| crystal | symmetry | method | result |
|---|---|---|---|
| CuVO4 | Imma | hybrid DFT (HSE06) | computed least direct gap 2.33 eV; computed band gap with spin-orbit coupling 1.88 eV |
| La3CuGa3 | C2/m | DFT (r2SCAN) | states at the Fermi level per eV per atom of its element (La 5d) 0.61; states at the Fermi level per eV per atom of its element (La 4f) 0.074; states at the Fermi level per eV per atom of its element (Cu 3d) 0.099; states at the Fermi level per eV per atom of its element (Ga 4s) 0.013; states at the Fermi level per eV per atom of its element (Ga 4p) 0.46 |
| Ti2Se3S | P-3m1 | r2SCAN+rVV10 | bulk modulus 37 GPa |
| Y3ZnTe | C2/m | r2SCAN+rVV10 | resistivity times mean free path along worst axis 120 ×10⁻¹⁶ Ω m² |
| La2RhCuAs2O2 | P-4m2 | DFT (r2SCAN) | bulk modulus 92 GPa |
| CaRhAs2 | I4/mmm | DFT (r2SCAN) | formation energy -0.87 eV per atom |
| RbCoVSe3 | P21/m | DFT (r2SCAN) | electron density of states mass 14 m_e; effective density of conduction states at 300 K 1.3e+21 per cm³; distance to the next conduction band of its spin 0.00 eV; hole mass 2.6 m_e; hole density of states mass 3.8 m_e; effective density of valence states at 300 K 1.9e+20 per cm³ |
| MgMnP2O7 | P-1 | r2SCAN+U | quadrupole coupling size (Mn) 59.6 MHz; highest NQR line (Mn) 17.9 MHz |
| VNi3Pt6 | P21/m | DFT (r2SCAN) | mean Bader charge (V) 1.36 e; mean Bader charge (Ni) 0.44 e; mean Bader charge (Pt) -0.45 e |
| Ra2UHfO6 | Fm-3m | r2SCAN+U | sizes of spin moments (with spin-orbit coupling, U) 1.56 μB |
| GeO2 | Pbcn | r2SCAN shifted to the HSE06 gap | onset of direct absorption at 1 per μm 4.31 eV; computed onset above band gap 0.30 eV; onset of direct absorption at 10 per μm 5.84 eV; direct absorption at 589 nm 0.00 per μm; efficiency of an ideal solar cell 0.5 μm thick by direct absorption 0.0 % |
| Rb2LiRuBr6 | C2/m | r2SCAN+rVV10 | field gradient Vzz (Rb) 1.77 ×10²¹ V/m²; field gradient's asymmetry (Rb) 0.28; quadrupole coupling size (Rb) 5.71 MHz; highest NQR line (Rb) 2.89 MHz; field gradient Vzz (Li) 0.017 ×10²¹ V/m²; field gradient's asymmetry (Li) 0.54 |